First-principles data

Q: What does GW (G₀W₀@r2SCAN) give for V3CaLi3O3H9F23 in P3 (start: r²SCAN)?
A: The calculated band gap is 8.50 eV.

Q: What does r2SCAN+U+rVV10 give for Bi2FePdO6 in P1?
A: The calculated band gap is 0.67 eV.

Q: What does HSE06 give for Rb2GeIr3O12 in R-3m?
A: The calculated band gap is 0.00 eV.

Q: What does r²SCAN give for Be19SiO2N10 in P6_3/mmc?
A: The calculated band gap is 1.56 eV.

Task: estimate the r2SCAN+rVV10 result for nickel(III) sulfide (Ni2S3) in Pmmn.
Answer: calculated band gap 0.00 eV

Task: estimate the HSE06 result for Y7O7Te2Cl2F in R3m.
Answer: calculated band gap 1.49 eV

Task: estimate the r²SCAN result for FeGa2Sn in P-1.
Answer: calculated band gap 0.00 eV

Task: estimate the HSE06 result for LaSr2SbO6 in P2_1/c.
Answer: calculated band gap 5.52 eV

Q: What does HSE06 give for MgBe4C2HF in P6_3mc?
A: The calculated band gap is 0.49 eV.

Task: estimate the r²SCAN result for TiMn2 in I4/mmm (no spin).
Answer: calculated band gap 0.00 eV

Task: estimate the r²SCAN result for LaSmSiO5 in P212121 (remark: 4f levels left out).
Answer: calculated band gap 5.19 eV

Task: estimate the r²SCAN result for ZrGaMgN3 in R3m.
Answer: calculated band gap 1.95 eV